{"compound": "InAlAsSb", "space_group": "Pmmn", "system": "neutral Al on the Sb site, vs. pure elements, 32 atoms/cell", "method": "PBEsol", "remark": "doubtful", "defect formation energy [eV]": 0.29}
{"compound": "RuCo2GeSi2", "space_group": "P4mm", "system": "(110) surface, 6.1 Å film", "method": "PET-OMat-S (machine-learned potential)", "surface energy per unit area [J m-2]": 0.97}
{"compound": "Ti2NbPd", "space_group": "P4/mmm", "method": "PBEsol", "volume [Å^3/atom]": 15.9}
{"compound": "Sc5Co2Ag", "space_group": "Fmmm", "system": "Cd substituting for Ag, 1 in 4", "method": "r2SCAN", "unit-cell edge length a [angstrom]": 10.03, "unit-cell parameter b [angstrom]": 10.03, "cell parameter along the c axis [angstrom]": 12.22, "mean distance between the dopant and its 10 nearest neighbours [angstrom]": 3.047, "ΔV/V (per-atom volumes) [%]": 0.732}